ordered Ta₀.₂₅Nb₀.₇₅Sb (C2) was studied in MACE-MPA-0 (machine-learned potential) (remark: without LO-TO splitting), where its highest phonon wavenumber at q = 0 (without LO–TO splitting) equals 223 cm^-1.
AuSn₂Sb₂ (C222) (uniaxially strained by -2.25% along [100]) was studied in PET-OMat-S (machine-learned potential), where its atomic volume equals 26.7 A^3/atom.
Cd3S2Se (P3m1) (-1% biaxial strain in the (0001) plane) was studied in GW (G0W0@PBE), where its calculated direct band gap equals 1.256 eV.
Within PBEsol, Sr2InVO6 (P4/mmm) is found to have a DOS near EF (about ±0.2 eV) of 0.077 states/eV per atom.
Within PBEsol, SrSnHf₂O₆ (P4/mmm) (remark: doubtful) is found to have a mean distance to the closest neighbouring atom of 2.224 Å, a unit-cell edge length c of 8.230 Å and an average nearest-neighbor distance at the 6-coordinate Hf site of 2.057 Å.
Within HSE06@PBE, RbLuSn₂O₆ (Amm2) (at 1.5 gigapascals) is found to have a calculated direct band gap of 3.840 eV.
Within PBEsol, CdHg2S3 (Cm) is found to have an atomic volume of 25.3 A^3/atom.
Within PBEsol, TaVSe₅ (Pm) is found to have a net spin moment of 0.10 μB/atom.
GaTa (Pmmn) (lattice parameters set to TiTa values) was studied in PBE, where its mean distance to the closest neighbouring atom equals 2.777 Å and its average nearest-neighbor distance at the 12-coordinate Ga site equals 2.941 Å.
Within PBEsol, NbAs (I4₁md) (lattice parameters set to NbP values) is found to have a min. optical phonon freq. at Γ (imag. as negative) of 162.2 cm^-1.
Within PBE+U, Mn2Ga4O9 (Pbam) is found to have an atomic volume of 13.5 A^3/atom.
Sr₂ScNbO₆ (I4/m) (+3% strain along the [100] axis, no transverse cell relaxation) was studied in LAK (remark: doubtful), where its hole conductivity effective mass (directional harmonic mean) equals 2.010 m_e.